Computed values

At the DFT (PBEsol) level, a neutral P vacancy (site 2 of 3) in InAl5P3As3 (P3m1) (36-atom cell) shows a near-Fermi-level density of states (DOS, window half-width ≈ 0.4 eV) of 0.250 states/eV per atom.
At the optB88-vdW level, neutral antisite Ti on the I sublattice in TiBr2I (Ama2, No. 40) (32-atom host supercell) shows a near-Fermi-level density of states (DOS, window half-width ≈ 0.4 eV) of 0.791 states/eV per atom, a spin polarization near E_F of 23.11 % and a highest spin moment of any atom of 0.574 μ_B.
At the DFT (r2SCAN) level, calcium replacing yttrium (Ca(Y)) in Y-Pb compound YPb₃ (Pm3̄m, No. 221) (12.5% Ca-doped) (remark: doubtful) shows a near-Fermi-level density of states (DOS, window half-width ≈ 0.4 eV) of 0.501 states/eV per atom.
According to DFT (r2SCAN), the Ba-Mg-Au compound BaMgAu (P31m, No. 157) has a near-Fermi-level density of states (DOS, window half-width ≈ 0.4 eV) of 0.652 states/eV per atom.
At the DFT (PBEsol) level, manganese replacing iron (Mn(Fe)) in Nb-Fe-Rh compound Nb₂FeRh₉ (P4/mmm, No. 123) (1 out of 4) shows a near-Fermi-level density of states (DOS, window half-width ≈ 0.4 eV) of 0.798 states/eV per atom, a spin polarization near E_F of 12.23 %, a total spin magnetic moment of the cell of 13.39 μ_B and a highest spin moment of any atom of 3.207 μ_B.
At the BEEF-vdW level, Sb substituting for Sn (site 1 of 7) in CdSn7O8 (P4mm) (1 in 14) shows a near-Fermi-level density of states (DOS, window half-width ≈ 0.4 eV) of 0.136 states/eV per atom.
At the rVV10 level, a neutral Cu interstitial in WOI3 (P42/mnm) (40-atom cell) (remark: doubtful: the cells may be in different spin or electronic states, so their differences needn't come from the stated change) shows a near-Fermi-level density of states (DOS, window half-width ≈ 0.4 eV) of 0.414 states/eV per atom.
At the DFT (r2SCAN) level, a neutral N vacancy in Hf4InGeN2 (P-6m2) (32-atom cell) shows a near-Fermi-level density of states (DOS, window half-width ≈ 0.4 eV) of 0.420 states/eV per atom.